DFT results

1. Mg3TeO6 in R-3: G0W0@r²SCAN theoretical G₀W₀ quasiparticle band gap 6.34 eV
2. Zn3Al2S6 in C2: G0W0@r²SCAN theoretical G₀W₀ quasiparticle band gap 4.31 eV